DFT results

HgBrI (Cmc2₁, orthorhombic), at 1 GPa | DD-RSH-CAM | photon energy at which the absorption coefficient reaches 10 μm⁻¹ 4.222 eV | power reflection coefficient at 589 nm 14.44 % | refractive index at 589 nm 2.226 | optical constant k at λ = 589 nm 0.000 | refractive index at 193 nm 2.848 | optical constant k at λ = 193 nm 0.943
Sr₃MoO₆ (C2/m, monoclinic), at 10 GPa | evGW@r²SCAN | calculated minimum direct band gap 4.947 eV | median optical transition energy 10.51 eV